Task: estimate the DFT-r2SCAN result for tetragonal Sc₃Pt₂Au(110) [No. 123] (Sc₃Pt₂Au-terminated, with Sc₃Pt₂Au beneath).
Answer: tensile surface stress averaged over directions 2.1 N/m

Q: What does r²SCAN+rVV10 give for orthorhombic C₇H₆NNaO₃S₂ [No. 19]?
A: The exfoliation energy is 12.5 meV/Å², the exfoliation energy is 11 meV/atom, the layer ionisation energy is 5.18 eV and the layer electron affinity is 2.48 eV.